Computed values

Q: What does r2SCAN give for TaW₃ intermetallic [P4/mmm]?
A: The superconducting temperature at other mu star (0.10) is 0.00 K and the superconducting temperature at other mu star (0.16) is 0.00 K.

Task: estimate the r2SCAN+rVV10 result for AgGaGeSe₄ [I4̄].
Answer: mean on site force constant (Ag) 54 N/m, mean on site force constant (Ga) 157 N/m, mean on site force constant (Ge) 206 N/m and mean on site force constant (Se) 131 N/m

Q: What does r2SCAN + spin-orbit coupling give for mobile holes (h⁺) in K₄UO₅ (potassium uranium oxide) [P1̄] (remark: The holes are so heavy that they may hop rather than move in bands, which the calculation assumes)?
A: The Seebeck coefficient at 600 K (doping 1e+18 per cm³) is 806 μV/K, the Seebeck coefficient at 600 K (doping 1e+19 per cm³) is 608 μV/K, the Seebeck coefficient at 600 K (doping 1e+20 per cm³) is 409 μV/K and the Seebeck coefficient at 600 K (doping 1e+21 per cm³) is 208 μV/K.

Task: estimate the HSE06 result for negative charge carriers (e⁻) in NdCdGa intermetallic [P6̄2m].
Answer: Seebeck coefficient at 900 K (doping 1e+18 per cm³) -25 μV/K, Seebeck coefficient at 900 K (doping 1e+19 per cm³) -25 μV/K, Seebeck coefficient at 900 K (doping 1e+20 per cm³) -28 μV/K and Seebeck coefficient at 900 K (doping 1e+21 per cm³) -41 μV/K

Task: estimate the r2SCAN+rVV10 result for ZrP₂S₇ [Fddd].
Answer: highest phonon frequency 641 cm-1, highest longitudinal phonon frequency at gamma 640 cm-1, mean phonon frequency 278 cm-1, Debye temperature of the mean phonon frequency 533 K, widest phonon gap 70 cm-1 and zero point energy 51.7 meV/atom

Q: What does r2SCAN + spin-orbit coupling give for mobile holes (h⁺) in AuSnAs (gold tin arsenide) [C2] (remark: The undoped crystal's own electrons and holes change the coefficient by 10 μV/K or more up to 10¹⁹ per cm³ at 300 K, up to 10²⁰ at 600 K and up to 10²⁰ at 900 K, and the second set's often at heavier doping and lower temperature too. Those values, of which some even have their sign reversed, hang on the gap, and on giving electrons and holes the same relaxation time. r2SCAN usually makes a gap too narrow. HSE06 gives these bands a gap of 0.14 eV)?
A: The Seebeck coefficient at 600 K (doping 1e+18 per cm³) is -41 μV/K, the Seebeck coefficient at 600 K (doping 1e+19 per cm³) is 8 μV/K, the Seebeck coefficient at 600 K (doping 1e+20 per cm³) is 152 μV/K and the Seebeck coefficient at 600 K (doping 1e+21 per cm³) is 69 μV/K.

Task: estimate the HSE06 + spin-orbit coupling result for holes in C6H6CuN5 [Pmmn].
Answer: Seebeck coefficient at 900 K (doping 1e+18 per cm³) 800 μV/K, Seebeck coefficient at 900 K (doping 1e+19 per cm³) 602 μV/K, Seebeck coefficient at 900 K (doping 1e+20 per cm³) 403 μV/K and Seebeck coefficient at 900 K (doping 1e+21 per cm³) 201 μV/K

Task: estimate the r2SCAN result for suolunite (Ca₂Si₂O₅(OH)₂·H₂O).
Answer: largest longitudinal e 0.82 C/m², largest longitudinal d 6.4 pC/N, largest shear d 5.0 pC/N, size of hydrostatic d 6.2 pC/N, largest longitudinal g 94.6 mV m/N and largest thickness coupling k2 7.5 %